Calculated properties

With LAK on r²SCAN geometries, we obtain for an O atom (bonded to 1 In and 2 Ga at 1.81 to 2.15 Å) in amorphous form of InGaZnO4 (defect-free quenched configuration #4) (remark: such values missed their lab check; a learned potential made the glass) a quadrupole coupling C_Q of ¹⁷O of 4.96 MHz. Calculations on O segregant at the coincidence interface between Mo(110) and β-Si3N4(0001) (areal solute density 1/1.05 nm⁻², commensurate 15:2 surface cells, θ = 19.5°, ε(Si3N4) = 3.6%, 1.5%) with RPBE (remark: the same calculation in r2SCAN missed its lab check; an idealized interface, with no sites tried inside the Si3N4; the fracture surfaces are metastable; includes a transfer of charge that parted faces wouldn't have) yield a Rice-Wang change in the work of separation per solute atom (negative if embrittling) (solute on the Si3N4 fracture surface) of 1.63 eV. Calculations on a Cl atom (in ClMoO; bonded to Mo) of reacted MoOCl4 (split into ClMoO (on Ru) and 3 × Cl (on Ru)) on clean Ru(0001) surface (θ = 0.99 nm⁻²) with RPBE ΔSCF on r²SCAN+rVV10 geometries (remark: its lab check passed, but had no case like this; other products may be lower) yield a core-level Cl 2p3/2 binding energy (from the Fermi level, calibrated to one measured line) of 198.32 eV. Calculations on Rh(CH2CHCH2)(CO)2* + H* → Rh(CO)2* + CH3CHCH2* on RhAl(110) (Al/Rh termination) with harmonic transition-state theory on RPBE//rev-vdW-DF2 (remark: the saddle is only one stage's, and another may be higher; DFT didn't follow the whole path) yield a log10 of the forward rate constant in s⁻¹ (200 °C, per site at unit coverages) of 2.5, a log10 of the forward rate constant in s⁻¹ (300 °C, per site at unit coverages) of 4.3, a log10 of the forward rate constant in s⁻¹ (400 °C, per site at unit coverages) of 5.6 and a log10 of the backward rate constant in s⁻¹ (300 °C, per site at unit coverages) of 2.6. With r²SCAN+rVV10 with HSE06 band edges, we obtain for Ti substituting for Mo in 2H-molybdenum diselenide in #194 (at the chemical-potential limit giving the lowest formation energy, Δμ(Ti) = -3.93 eV, Δμ(Mo) = -2.27 eV (elemental references)) (remark: a lower state may be missing; the defect may not keep this charge in a larger cell; not checked against measurements) a formation energy with Fermi level at valence band top (charge +1) of 1.38 eV. Calculations on the reaction CN* → C* + N* on Si-terminated IrSi(011) (axes b < a < c) with harmonic transition-state theory on optB88-vdW//rev-vdW-DF2 (remark: the same calculation in rev-vdW-DF2 missed its lab check on barriers; the barrier may be too low, as DFT didn't follow the whole path) yield a log10 of the forward rate constant in s⁻¹ (200 °C) of -19.1, a log10 of the forward rate constant in s⁻¹ (300 °C) of -13.5, a log10 of the forward rate constant in s⁻¹ (400 °C) of -9.6 and a log10 of the backward rate constant in s⁻¹ (300 °C, per site at unit coverages) of 5.8. Calculations on the dissociative attachment of a free electron to HfH3Cl (gas phase, products HfH2Cl⁻ and H) with B2GP-PLYP-D3(BJ)//ωB97X-D3(BJ) (remark: not checked against measurements) yield a thermochemical threshold energy at 0 K of 2.57 eV. With HSE06-D3(BJ)//r²SCAN+rVV10, we obtain for the reaction Ge2H6(g) → GeH3* + GeH3* (dissociative adsorption) at the two atoms of one dimer (bare Ge and bare Ge) on otherwise Cl-covered Ge(001)-2×1 (2.56 nm² cell) (remark: not checked against measurements) an adsorption energy before reaction (negative if bound) of -1.00 eV and a reaction energy (from the separated reactants to the product) of -2.43 eV. With HSE06, we obtain for Cd on Si's site in 4H-SiC in P63mc (in its lowest form at each charge) (remark: not checked against measurements) a change in formation energy at a hydrostatic volume change of -1.5% (charge 0) of 225 meV, a change in formation energy at a hydrostatic volume change of +1.5% (charge 0) of -221 meV, a change in formation energy at -2% biaxial strain in the (001) plane (charge 0) of 378 meV, a change in formation energy at +2% biaxial strain in the (001) plane (charge 0) of -413 meV, a change in formation energy at -1% strain under uniaxial stress along [100] in the most favourable orientation (charge 0) of 73 meV and a change in formation energy at +1% strain under uniaxial stress along [100] in the most favourable orientation (charge 0) of -84 meV. Calculations on a Hf atom (bonded to 4 O at 2.04 to 2.27 Å and 1 N at 2.27 Å; 2.4 Å into the monoclinic HfO2(001) from the electrode's outer plane) in a stack of TaN(001)/m-HfO2(001)/TaN(001) stack with PBEsol ΔSCF on r²SCAN geometries (remark: atoms' shifts narrowly missed their lab check; one small model of the interface; the stack has a lower, rebuilt form; a final state screened by an electron from the metal, up to 1 eV under the poorly screened one; the oxide's binding energies are probably too high) yield a difference of the Hf 4f binding energy from that of gaseous HfF4 (the solid's counted from the Fermi level, and the gas's from the vacuum level) of -8.34 eV. With RPBE on rescaled rev-vdW-DF2 geometries, we obtain for the In_Si defect at a site 2.1 Å beneath the Ru/Si-terminated (110) surface of CsCl-structured RuSi (remark: the same calculation in rev-vdW-DF2 missed its lab check on pure metals) a substitution energy (In taken from gaseous InH3 minus 3/2 H2, Si returned to solid Si) of 0.74 eV and a segregation energy (from the like site 4.2 Å deep, negative if this site is favored) of 0.13 eV. With PBE0-D3(BJ), we obtain for gaseous ZrCl(NMe2)3 a dipole moment of 3.29 D, a HOMO energy of -6.41 eV, a calculated HOMO-LUMO gap of 6.03 eV, a zero-point energy of 643.8 kJ/mol, a standard entropy at 298 K of 556 J/(mol K) and a harmonic wavenumber of the strongest infrared band of 2976 cm-1. Calculations on the gas-phase dissociative electron attachment e⁻ + Ir(C5Me5) → Ir + C5Me5⁻ with r²SCAN-D4//ωB97X-D3(BJ) (remark: not checked against measurements; includes a large, rough spin-orbit shift; a ground state's spin is unsure) yield a thermochemical threshold energy at 0 K of 2.06 eV. Calculations on the reaction GeCl4 → GeCl3* + Cl* on dried amorphous SiO2, with strained, exposed Si and 1.4 free OH per nm² (1.45 nm² cell) with rev-vdW-DF2//r²SCAN+rVV10 (remark: not checked against measurements; one patch of a glass that a learned potential made; the slab has a lower form) yield a reaction energy (from the separated reactants to the adsorbed products) of -0.83 eV. Calculations on Ca on In's site in bixbyite In2O3 in Ia-3 (charge +1, spin 1, on the In site with 6 O at a mean 2.18 Å, about Ci symmetry, nucleus: O with 4 In at 2.12 to 2.25 Å, 2.73 Å from the atom with the most spin, mean of 2 alike) with r²SCAN on HSE06 geometries (remark: a lower, rearranged state exists; in a test radical the isotropic part was over 25% off the all-electron value) yield an isotropic ¹⁷O hyperfine coupling a of -5.36 MHz and an axial ¹⁷O hyperfine coupling b (A∥ = a + 2b) of -8.43 MHz. With HSE06 on r²SCAN geometries, we obtain for an O atom (bonded to 2 Ga and 1 Zn at 1.82 to 1.99 Å) in amorphous In-Ga-Zn oxide (In:Ga:Zn = 2:2:1) (defect-free, quenched sample 4) (remark: such values missed their lab check; a learned potential made the glass) a quadrupole coupling C_Q of ¹⁷O of 5.34 MHz.